r²SCAN predicts that the (110) surface plane of tetragonal MnCo2Ga3 in P4/mmm (3.9 Å thick layer) (remark: doubtful) has a WF of 4.44 eV.